NaPd$_2$PtSi$_2$ (space group Imm2) / r²SCAN / resistivity × MFP, worst axis 28.9 ×10⁻¹⁶ Ω m²
Y$_8$PtP$_3$Te$_4$ (space group R$\bar{3}$m) / r2SCAN+rVV10 / resistivity × MFP, worst axis 41.5 ×10⁻¹⁶ Ω m² / transport spin polarization -15 %
Sc$_4$GeC$_2$ (space group Cmcm) / r²SCAN / resistivity × MFP, worst axis 77.9 ×10⁻¹⁶ Ω m² / transport spin polarization 10 %
Sr$_3$Cu$_8$Sn$_4$ (space group P6$_3$mc) / r²SCAN / resistivity × MFP, worst axis 42.2 ×10⁻¹⁶ Ω m²
Sc3RhGa3Ge2 (space group P-62m) / r²SCAN / resistivity × MFP, worst axis 34.6 ×10⁻¹⁶ Ω m²
Pt4Cu3 (space group C2/m) / r²SCAN / resistivity × MFP, worst axis 16.5 ×10⁻¹⁶ Ω m²
HfZr$_3$Bi$_2$As$_2$ (space group P3m1) / r²SCAN / resistivity × MFP, worst axis 57.5 ×10⁻¹⁶ Ω m²
WAlSi (space group I4mm) / r²SCAN / resistivity × MFP, worst axis 23.0 ×10⁻¹⁶ Ω m²